Calculations on the etch step SF4(g) → F (on 1 W) + SF3 (on 1 O) (SF4 breaking its S-F bond) on bare monoclinic WO3(001) (1.08 nm² cell) with transition-state theory on RPBE//r²SCAN+rVV10 (remark: not checked against measurements; a higher saddle may lie on the way) yield a log10 of the rate of crossing the barrier in s⁻¹ (from the gas at 1 Torr, per free site, 25 °C) of -26.3, a log10 of the rate of crossing the barrier in s⁻¹ (from the gas at 1 Torr, per free site, 250 °C) of -15.0 and a log10 of the rate of crossing the barrier in s⁻¹ (from the gas at 1 Torr, per free site, 600 °C) of -8.7.
With r²SCAN+rVV10, we obtain for one N2 molecule in Ga2O3 (amorphous) (at one cell's bottleneck, in a ring of 6 Ga and 6 O atoms, centred 1.78 Å from the nearest atom of the undisturbed glass, closest contact N to O 2.30 Å) (remark: not checked against measurements; a learned potential made the glass; bonds of the glass change; for the intact gas, which may also react with the glass; one of the path's saddles is unconfirmed, so the barrier may be too low; a lower path may be missing) a barrier to permeation (highest point of the easiest path through the glass, relative to the free gas) of 4.03 eV, a barrier to diffusion (highest point of the easiest path through the glass, relative to the lowest site) of 3.86 eV and a zero-point correction to the barrier to permeation of 0.06 eV.
Calculations on an O atom (bonded to 2 Ga and 1 Zn; 3.81 Å from the defect) at two interstitial H from a split H2 (charge 0; as one H on metal and a hydroxyl; the metals nearest to either H are Ga at 1.6 Å, Ga at 2.4 Å, Ga at 2.5 Å, Zn at 2.8 Å and Ga at 3.0 Å) in gallium zinc oxide (amorphous, 5 Ga per 1 Zn) with HSE06 on r²SCAN geometries (remark: such values missed their lab check; a learned potential made the glass) yield a quadrupole coupling C_Q of ¹⁷O of 5.25 MHz.
Calculations on the tetragonal P42/nmc phase of Hf0.5Zr0.5O2 with La (6.25% of cation sites) and Gd (6.25% of cation sites), charge-balanced by vacancies on 3.12% of the O sublattice (stress-free, one quasi-random Hf14Zr14La2Gd2O62 cell) with HSE06 (remark: not checked against measurements; the tetragonal cell is distorted, and is tetragonal only on average; 4f levels left out) yield a computed band gap (counting any defect levels) of 5.62 eV.
Calculations on an added O atom (bonded to 1 H at 0.96 Å and 1 Si at 1.64 Å with an angle of 122°; 1.2 Å into the amorphous Si3N4 from the interface at the N face (000-1) of GaN) at a Si dangling bond (backed by three N) with added OH (charge 0; 1.4 Å into the amorphous Si3N4 from the interface at the N face (000-1) of GaN) in a stack of Si3N4/GaN structure with polar interfaces with HSE06 ΔSCF (remark: atoms' shifts narrowly missed their lab check; one small model of the interface) yield a core-level O 1s binding energy (from the valence band maximum of GaN, calibrated to one measured line) of 529.85 eV.
With r²SCAN+rVV10, we obtain for the ligand transfer O* + BF3 → O-BF2* + F*, which hands F to a top Mg atom (originally bonded to 5 O) on bare MgO(100) surface (1.41 nm² cell) (remark: the saddle may be that of another motion) a Bader charge of the reacting Mg atom at the transition state of 1.76 e, a Bader charge of the reacting O atom at the transition state of -1.72 e, a Bader charge of the reacting B atom at the transition state of 2.46 e and a Bader charge of the reacting F atom at the transition state of -0.92 e.
Calculations on ruthenium metal (Ru) [Fm-3m] (in uniaxial strain normal to (100), lateral lattice held) with r²SCAN (remark: run without spin, though a magnetic state lies lower at the highest stress; past the first instability in r2SCAN) yield a distance between the Ru-Ru neighbours that the load stretches most (at 27% tensile strain) of 3.059 Å, a distance between the Ru-Ru neighbours that the load stretches most (at 30% tensile strain) of 3.104 Å and a distance between the Ru-Ru neighbours that the load stretches most (at 33% tensile strain) of 3.149 Å.
With rev-vdW-DF2 with HSE06 band edges, we obtain for Sb on Mg's site in MgZn3Se4 [P-43m] (an ordered alloy, with the pure elements as reservoirs) (remark: not checked against measurements) a formation energy with Fermi level in mid gap of 3.41 eV and a most stable charge with Fermi level in mid gap of 1 e.
With RPBE//r²SCAN+rVV10, we obtain for the etch step (*N)2(*NH)SiF + HF(g) + H2O(g) → (*N)(*NH)SiF2 + *NH + H2O(g) (HF breaking the Si-N back bond (to *N), with H2O as the proton's relay) on amorphous Si3N4 with F and NH surface densities of 4.3 and 4.3 nm⁻², respectively (at the Si that starts bonded to F at 1.59, N at 1.69, N at 1.80 and N at 1.84 Å, whose 1.80 Å bond breaks, 1.16 nm² cell) (remark: not checked against measurements; one patch of a glass that a learned potential made; one site of one small amorphous model; the surface is metastable, as it has a lower form) a co-adsorption energy of both molecules before reaction (negative if bound) of -0.61 eV and a reaction energy (from the separated reactants to the separated products, at the best site found) of -1.72 eV.
Calculations on the reaction Rh(MeCp)(chd)* → Rh(cyclo[C(CH2)CHCHCHCH])(chd)* + H* on Rh(111) precovered with 7.6 CO per nm² (1.57 nm² cell, chd: 1,3-cyclohexadiene) with rev-vdW-DF2 yield a C-H distance in the transition state (breaking bond) of 1.47 Å, a magnitude of the transition state's imaginary frequency (rigid slab) of 897 cm-1, a net Bader charge on the adsorbate in the transition state of 0.60 e and a zero-point correction to the forward barrier of -0.13 eV.
Calculations on Co(CO)3(NO) adsorbed on Si-terminated CoSi2(111) precovered with 8.1 H per nm² (1.12 nm² cell) with rev-vdW-DF2 (remark: the layer rearranges into a lower form than its reference) yield a net Bader charge on the adsorbate of -0.05 e, a work function change on adsorption of -0.05 eV and a highest harmonic wavenumber of the adsorbate of 2069 cm-1.
With r²SCAN+rVV10, we obtain for one H2 molecule in amorphous Y2O3 (at one cell's lowest site, centred 1.78 Å from the nearest atom of the undisturbed glass, closest contact H to O 1.99 Å) (remark: not checked against measurements; a learned potential made the glass; bonds of the glass change; for the intact gas, which may also react with the glass; counted from a lower form of the glass) a solution energy (from the free gas, negative if bound) of 0.01 eV and a zero-point correction to the solution energy of 0.16 eV.
With r²SCAN, we obtain for tin interstitial migration in titanium diboride (TiB2) [P6/mmm] (remark: not checked against measurements) an energy of the true interstitial above the lowest form, where it takes a host atom's site of 2.71 eV.
With r²SCAN ΔSCF, we obtain for hafnium-site yttrium complexed with copper at an interstitial site in m-hafnium dioxide (charge 0, atom: Y with 7 O at 2.17 to 2.33 Å, part of the defect) (remark: such values missed their lab check, which had only other elements) a core-level Y 3d binding-energy shift (relative to Y on Hf's site at charge -1) of 0.36 eV, an initial-state part of the Y 3d shift (relative to Y on Hf's site at charge -1) of 0.38 eV and a final-state (screening) part of the Y 3d shift (relative to Y on Hf's site at charge -1) of -0.02 eV.
With RPBE, we obtain for titanium disilicide (TiSi2) [Cmcm] (C49 structure, axes a < c < b, in shear on (010) along [001], other stresses relaxed) (remark: the same calculation in r2SCAN missed its lab check) an ideal shear strength (first peak of the true stress) of 14.4 GPa.
Calculations on a shorted capacitor of wurtzite Al0.67Sc0.33N (0001) between Pt(111) electrodes (8 cation planes thick, ordered alloy with zigzag chains of the rarer cation, fcc Pt strained to fit the film, abrupt single-domain model, with Ga in place of all the outermost cations at its top interface, polarized toward the top interface, at the interface that the polarization points toward) with r²SCAN+rVV10 (remark: not checked against measurements) yield a distance from the film's outermost cations to the electrode's first plane of 2.35 Å, a buckling of the electrode's first plane of 0.04 Å, a Bader charge of the nearer half of the electrode of -2.99 e/nm², a mean Bader charge of the film's outermost N of -1.68 e and a greatest height of the film's N beyond its outermost cations of -0.47 Å.
With r²SCAN+rVV10, we obtain for a free-standing (100) film of 6 cation layers cut from polar orthorhombic (Pca21) ZrO2 (polar axis c, 1×2 cell, bare, doped with 1 Zn for Zr and 1 O vacancy per 51 Å² cell, dopants in the second cation layer) (remark: not checked against measurements) a mean change on doping in the bond vectors of cation layer 1 (counted from the face near the dopants) of 0.60 Å, a mean change on doping in the bond vectors of cation layer 2 (counted from the face near the dopants) of 0.59 Å, a mean change on doping in the bond vectors of cation layer 3 (counted from the face near the dopants) of 0.21 Å, a mean change on doping in the bond vectors of cation layer 4 (counted from the face near the dopants) of 0.10 Å, a mean change on doping in the bond vectors of cation layer 5 (counted from the face near the dopants) of 0.08 Å and a mean change on doping in the bond vectors of cation layer 6 (counted from the face near the dopants) of 0.05 Å.
With r²SCAN+rVV10 on rev-vdW-DF2 geometries, we obtain for an ordered monolayer of the alkyne C20H38 (R-C≡CH → RCC* + ½ H2, R = octadecyl) on pristine (111) facet of Ir (3.93 molecules per nm², 1 per cell) (remark: not checked against measurements) a work function of the uncoated surface of 5.63 eV.
With HSE06, we obtain for Y on Zr's site next to interstitial H in HfZrO4 [Pc] (polar orthorhombic phase, Hf and Zr in alternate (001) planes, charge +1, spin 1/2, about C1 symmetry, nucleus: Y with 8 O at 2.14 to 3.02 Å and 1 H at 2.74 Å, part of the defect, 2.4 Å from the atom with the most spin) (remark: a lower, rearranged state exists; the isotropic part lacks core polarization) an isotropic ⁸⁹Y hyperfine coupling a of 1.06 MHz and an axial ⁸⁹Y hyperfine coupling b (A∥ = a + 2b) of -0.56 MHz.
With transition-state theory with Eckart tunneling on PBE0-D3(BJ)//ωB97X-D3(BJ), we obtain for the gas-phase protolysis WOF2I2 + HI → WOFI3 + HF (remark: the same calculation in ωB97M-V missed its lab check on rates) a log10 of the rate constant in cm³ molecule⁻¹ s⁻¹ (100 °C, high-pressure limit) of -22.1, a log10 of the rate constant in cm³ molecule⁻¹ s⁻¹ (200 °C, high-pressure limit) of -20.3, a log10 of the rate constant in cm³ molecule⁻¹ s⁻¹ (300 °C, high-pressure limit) of -19.1 and a log10 of the rate constant in cm³ molecule⁻¹ s⁻¹ (400 °C, high-pressure limit) of -18.2.
With RPBE on r²SCAN geometries, we obtain for vanadium-site yttrium in vanadium mononitride (VN) [P-6m2] (rich limits set by the pure elements or spontaneous vacancies, ignoring other compounds) (remark: not checked against measurements; a structure wasn't relaxed in its final electronic state) a solution energy (V-rich, Y from bulk Y) of 3.52 eV and a solution energy (N-rich, Y from bulk Y) of 1.58 eV.
With HISS, we obtain for hydrogen interstitial close to the amorphous Al2O3/amorphous SiO2 interface (3.0 Å into the amorphous Al2O3 from interface 1, bonded to 1 O at charge +1, bonded to 2 Al at charge -1) (remark: one site in one model; shallow levels aren't counted; its depth differs with its charge) a stable charge with the Fermi level at the VBM of amorphous Al2O3 of 1 e and a stable charge with the Fermi level at the CBM of amorphous Al2O3 of -1 e.
With r²SCAN, we obtain for N on O's site in rhombohedral YOF [R-3m] (remark: this charge state isn't settled) a Bader charge of the N atom (defect charge +5) of 0.47 e, a Bader charge of the N atom (defect charge +4) of 0.03 e, a Bader charge of the N atom (defect charge +2) of -0.66 e, a Bader charge of the N atom (defect charge 0) of -1.39 e and a Bader charge of the N atom (defect charge -1) of -1.85 e.
With TASK on r²SCAN geometries, we obtain for InGaZnO4 (R3m) with [W_Zn] = 4.9×10²⁰ cm⁻³ (4% of all Zn sites) (crystal with Ga and Zn in separate layers, periodic array of neutral dopants, at the undoped r2SCAN lattice, site symmetry 3m, no spin-orbit coupling) (remark: the same calculation in HSE06 missed its lab check) a Fermi level above the valence band edge of 3.671 eV, a rise of the absorption edge of 1.008 eV, an optical effective mass of the electrons of 0.415 m_e and a unscreened plasma energy of 1.81 eV.
With r²SCAN+rVV10 on rescaled rev-vdW-DF2 geometries, we obtain for the Sb_Si defect 5.0 Å beneath the Si/Ti-terminated (210) surface of TiSi (axes b < c < a) (remark: the same calculation in rev-vdW-DF2 missed its lab check on pure metals) a substitution energy (Sb taken from gaseous SbH3 minus 3/2 H2, Si returned to solid Si) of 0.54 eV.
Calculations on a single Zn adatom at a close-packed step of Au(100) with r²SCAN+rVV10 (remark: this method missed its lab check on barriers) yield a hopping barrier on the upper terrace of 0.718 eV, a hopping barrier along the step's foot of 0.531 eV, a Ehrlich-Schwoebel barrier by a hop (descent saddle less terrace saddle) of 0.128 eV, a barrier for descending the step by exchange, from its upper edge of 0.483 eV and a Ehrlich-Schwoebel barrier by exchange (descent saddle less terrace saddle) of -0.199 eV.
Calculations on Ir on Ge's site in rutile GeO2 [P42/mnm] (charge +1, spin 1, about D2h symmetry, nucleus: Ge with 6 O at 1.85 to 1.92 Å, 2.94 Å from the atom with the most spin, mean of 2 alike) with PBEsol on HSE06 geometries (remark: the isotropic part lacks core polarization) yield an isotropic ⁷³Ge hyperfine coupling a of 3.90 MHz and an axial ⁷³Ge hyperfine coupling b (A∥ = a + 2b) of 0.06 MHz.
With r²SCAN, we obtain for Ge dangling bond back-bonded to two Ge and one O near the Al2O3/Ge(001) interface (0.9 Å into the Ge from interface 1, the upper (001) face of Ge against Al2O3, total charge 0, reaction: Ge• + H2O → Ge-OH + H) (remark: one path at one site in one model; the released atom ends up bonded, not free; more than one step, with one saddle converged; only H's modes are counted; not checked against measurements) a zero-point correction to the forward barrier (with hydrogen) of -0.200 eV, a zero-point correction to the forward barrier (with deuterium) of -0.142 eV, a zero-point correction to the reverse barrier (with hydrogen) of -0.062 eV, a zero-point correction to the reverse barrier (with deuterium) of -0.044 eV, a zero-point correction to the reaction energy (with hydrogen) of -0.138 eV and a zero-point correction to the reaction energy (with deuterium) of -0.097 eV.
With r²SCAN, we obtain for an O atom (bonded to 3 In; 3.22 Å from the defect) at an O vacancy (charge 0; the missing O was bonded to 3 In and 1 Ga; nearest metals In at 1.9 Å, In at 2.1 Å, In at 2.4 Å, Ga at 2.4 Å and Ga at 3.7 Å) in In-Ga-Zn oxide (amorphous, 3:2:1 metal atomic ratio) (remark: such values missed their lab check; a learned potential made the glass; it may ionize in a larger cell) a quadrupole coupling C_Q of ¹⁷O of 4.44 MHz and a field-gradient asymmetry η of 0.54.
With HSE06 ΔSCF on r²SCAN+rVV10 geometries, we obtain for a C atom (in C5H7CuO2; bonded to O and 2 C; one of 2 alike) of the adsorbed product of the step O-H* + Cu(acac)2 → O-Cu(acac)* + Hacac on α-cristobalite SiO2(101) slab with single (Q3) silanols at a coverage of 4.9 nm⁻² (coverage 0.61 per nm²) (remark: not checked against measurements; the product may have lower forms) a core-level C 1s binding-energy shift (relative to C bonded to 4 H in gaseous CH4) of 2.32 eV.
With r²SCAN, we obtain for iron diffusing by the vacancy mechanism in tungsten monocarbide (WC) [P-6m2] (on W's site, paired with a vacancy of W) (remark: not checked against measurements; activation energies built on it missed their lab check) a migration barrier (within the (001) plane) of 3.51 eV, a upper bound on the migration barrier (in all three dimensions) of 4.16 eV and a top of the highest hop in which the guest moves (above the lowest guest-vacancy pair) of 2.15 eV.
Calculations on a Ga atom (neighbours O at 1.85, 1.86 and 1.91 Å; H at 1.55 Å; nearest metal Zn at 2.96 Å; 1.55 Å from the defect) at an O vacancy holding two H (charge 0; as one H on metal and a hydroxyl; the missing O was bonded to 2 In and 1 Ga; nearest metals Ga at 1.9 Å, In at 2.3 Å, In at 2.5 Å, Zn at 3.2 Å and Zn at 3.8 Å) in amorphous In-Ga-Zn oxide (In:Ga:Zn = 5:1:6) with HSE06 on r²SCAN geometries (remark: such values missed their lab check; a learned potential made the glass; it may ionize in a larger cell) yield a quadrupole coupling C_Q of ⁷¹Ga of -26.8 MHz and a field-gradient asymmetry η of 0.35.